Calculated properties

the Σ75 (7-51)[11-2] symmetric tilt grain boundary in bcc Mo was studied in r²SCAN, where its smallest distance between two Mo atoms equals 2.38 angstrom.